HfTi4Te10 (P-3m1, trigonal), V_Te^0 (site 5 of 5), simulation box of 45 atoms
functional: HSE06+D3(BJ)
near-Fermi-level density of states (DOS, window half-width ≈ 0.4 eV): 0.389 states/eV per atom